formula, case, theory, remark, quadrupole coupling C_Q of ¹⁷O [MHz]
a-InGaZnO₄ (cooling rate 3 K/ps), "O atom (bonded to 1 In and 2 Ga; 2.68 Å from the defect) at interstitial H (charge -1; as a hydroxyl; nearest metals Ga at 2.5 Å, Zn at 2.5 Å, In at 2.6 Å, In at 2.6 Å and Zn at 3.3 Å)", HSE06 on r2SCAN geometries, "such values missed their lab check; a learned potential made the glass; it may ionize in a larger cell; metals trap two of the electrons, and in HSE06 such forms are almost never as stable as charge +1", 5.86